DFT results

At the r²SCAN level, interstitial H at the coincidence interface of C54 TiSi2(001) with Ta-terminated WC-type TaN(0001) (solute coverage of one atom per 1.38 nm², surface unit cells matched 7:19, relative rotation 4.2°, -1.2% and -1.8% strain on TaN, a < b < c setting) (remark: not checked against measurements; an idealized interface, with no sites tried inside the TaN; the host has moments that may be an artifact) shows a segregation energy for the energetically preferred site, interstitial solute in bulk TiSi<sub>2</sub> as reference (negative = stable segregation) of -0.68 eV.